| compound | symmetry | system | method | remark | maximum zone-center phonon frequency (no LO-TO splitting) [cm-1] |
|---|---|---|---|---|---|
| RbCdAsBr3Cl3 | P1 | on the lattice of RbCdSbBr3Cl3 | PBEsol | without LO-TO splitting | 226 |
| 1T-titanium(IV) selenide | - | - | LDA | without LO-TO splitting | 316 |
| CaZrBi$_{2}$ | R$\bar{3}$m | +2.4% uniaxial deformation along [1$\bar{1}$00] | r2SCAN | without LO-TO splitting | 180 |
| InAl$_{4}$P$_{3}$Bi$_{2}$ | R3m | - | r2SCAN | without LO-TO splitting | 442 |